- BrFRb (space group I4/mmm, #139): SevenNet-l3i5 (machine-learned potential) shear modulus (Hill average) 7.24 GPa, Young's modulus (Hill average) 19.19 GPa, elastic constant C11 28.16 GPa, elastic constant C12 9.53 GPa, elastic constant C13 11.39 GPa, elastic constant C33 48.83 GPa
- CaIn3 (space group Pm-3m, #221), in the CaPb3 lattice: r2SCAN meta-GGA mean distance to the nearest neighbour 3.481 Å, mean distance from the In site to its 12 nearest neighbours 3.481 Å